According to MACE-MPA-0 (machine-learned potential), the point defect Eu_Ba in KBa4Bi3O (space group Fmmm, No. 69) (substituted fraction x = 1/16) has an energy of substitution of 0.11 eV.
According to DFT (PBEsol), the point defect Ta_V in TiV4W (space group F-43m, No. 216) (substituted fraction x = 1/16) has an energy of substitution of 0.51 eV.
At the r2SCAN+rVV10 level, the point defect Ga_Ni in 2H-BaNiO3 (substituted fraction x = 1/6) (remark: doubtful: it includes the strain energy of another functional's geometry) shows an energy of substitution of -0.63 eV.
According to DFT (r2SCAN), the point defect Mo_Te (site 2 of 5) in Ga7Te10 (space group R32, No. 155) (substituted fraction x = 1/20) has an energy of substitution of 4.04 eV.
According to WC, the point defect Ge_P (site 2 of 2) in ordered LaP0.75Sb0.25 (space group Pmmm, No. 47) (substituted fraction x = 1/12) (remark: doubtful: it includes the strain energy of another functional's geometry) has an energy of substitution of 1.90 eV.
According to DFT (PBEsol), the point defect W_Ti in tetragonal BaTiO3 (substituted fraction x = 1/8) has an energy of substitution of 3.08 eV.
At the DFT (r2SCAN) level, the point defect Mg_Pd in MoSi2-type Ti2Pd (substituted fraction x = 1/9) (remark: doubtful) shows an energy of substitution of 1.95 eV.
At the TM level, the point defect Mn_Co in ScCoTiSi2 (space group C2/m, No. 12) (substituted fraction x = 1/6) (remark: doubtful: it includes the strain energy of another functional's geometry) shows an energy of substitution of 0.71 eV.
According to PET-OMat-S (machine-learned potential), the point defect Pt_Ir (10-fold site) in ZrIrSn (space group P-62c, No. 190) (substituted fraction x = 1/12) has an energy of substitution of -0.52 eV.
At the DFT-LDA level, the point defect Te_Sb in chalcopyrite ZnGeSb2 (substituted fraction x = 1/16) (remark: doubtful: it includes the strain energy of another functional's geometry) shows an energy of substitution of 0.15 eV.
According to DFT (PBEsol), the point defect Zn_Cu in CuInSSe (space group I2_12_12_1, No. 24) (substituted fraction x = 1/8) has an energy of substitution of 0.09 eV.
According to SevenNet-l3i5 (machine-learned potential), the point defect F_N in Ca4Pd2N (space group I4/mmm, No. 139) (substituted fraction x = 1/5) has an energy of substitution of -4.00 eV.
At the DFT (r2SCAN) level, the point defect In_Tl (site 1 of 2) in FrTl3I4 (space group Cmmm, No. 65) (substituted fraction x = 1/12) shows an energy of substitution of 0.52 eV.
According to DFT (r2SCAN), the point defect Hf_Cu in Cu3Au-type PtCu3 (substituted fraction x = 1/24) has an energy of substitution of -1.87 eV.
According to DFT (r2SCAN), the point defect Cl_Te (site 4 of 4) in Hg3Zn5S4Te4 (space group Pm, No. 6) (substituted fraction x = 1/8) has an energy of substitution of 0.07 eV.
At the HSE06+D3(BJ) level, the point defect Br_S (site 7 of 8) in HfNbSn2S8 (space group P3m1, No. 156) (substituted fraction x = 1/24) (remark: doubtful: the cells may differ in a second way, such as a distortion that only some of them made, so their differences needn't come from the stated change) shows an energy of substitution of 0.48 eV.
According to DFT-LDA, P substituting for As (next to 1 Ga and 3 In) in In2GaAlAs4 (space group Pm) (1 in 16) (remark: doubtful: it includes the strain energy of another functional's geometry) has an energy of substitution of -0.14 eV.
At the DFT (PBEsol) level, Si substituting for As (site 2 of 5) in InAl5As5Sb (space group Pm) (1 in 20) shows an energy of substitution of 1.59 eV.
At the DFT (PBEsol) level, Se substituting for P (site 3 of 3) in In2NP (space group Cm) (1 in 9) shows an energy of substitution of -0.50 eV.
At the r2SCAN+rVV10 level, the point defect Mn_V in V2W (space group Fd-3m, No. 227) (substituted fraction x = 1/16) (remark: doubtful: it includes the strain energy of another functional's geometry) shows an energy of substitution of 0.28 eV.
According to r2SCAN+rVV10, the point defect W_Cd in wurtz-stannite Cu2CdSiS4 (substituted fraction x = 1/4) (remark: doubtful: it includes the strain energy of another functional's geometry) has an energy of substitution of 4.07 eV.
At the MACE-MPA-0 (machine-learned potential) level, the point defect Se_As in ordered LaAs0.5Sb0.5 (space group R-3m, No. 166) (substituted fraction x = 1/7) shows an energy of substitution of -1.28 eV.
At the r2SCAN+rVV10 level, Cd substituting for Zn in MgHg2Zn2Se5 (space group I-4m2) (1 in 10) (remark: doubtful: it includes the strain energy of another functional's geometry) shows an energy of substitution of 0.15 eV.
At the HSE06+D3(BJ) level, the point defect As_Te in HfVS2Te2 (space group P2/m, No. 10) (substituted fraction x = 1/8) (remark: doubtful: it includes the strain energy of another functional's geometry) shows an energy of substitution of 1.26 eV.